formula  symmetry  functional  remark  result
Ga5Sb2AsTe3  No. 25  PET-OMAD-S (machine-learned potential)  -  Voigt–Reuss–Hill shear modulus 22.34 GPa; modulus of elasticity (Hill average) 55.64 GPa; Voigt-Reuss-Hill Poisson ratio ν_VRH 0.245; polycrystalline longitudinal sound velocity 3.449 km s⁻¹; v_t (polycrystal) 2.005 km s⁻¹; θ_D from elastic constants 216.8 K
CuCs2AsCl6  No. 225  PBEsol  -  Voigt–Reuss–Hill shear modulus 14.21 GPa; modulus of elasticity (Hill average) 38.05 GPa; Voigt-Reuss-Hill Poisson ratio ν_VRH 0.339; polycrystalline longitudinal sound velocity 3.783 km s⁻¹; v_t (polycrystal) 1.866 km s⁻¹
Y4AlS3  I4/mmm  PET-OMat-S (machine-learned potential)  -  Voigt–Reuss–Hill shear modulus 43.47 GPa; modulus of elasticity (Hill average) 109.3 GPa; elastic stiffness c11 174.6 GPa; elastic stiffness c12 24.42 GPa; elastic stiffness c13 24.08 GPa; elastic stiffness c33 181.1 GPa
trimanganese silicide  No. 223  r2SCAN  doubtful  Voigt–Reuss–Hill shear modulus 65.24 GPa; modulus of elasticity (Hill average) 182.5 GPa; elastic stiffness c11 390.6 GPa; elastic stiffness c12 254.8 GPa; elastic stiffness c44 63.51 GPa; Voigt-Reuss-Hill Poisson ratio ν_VRH 0.399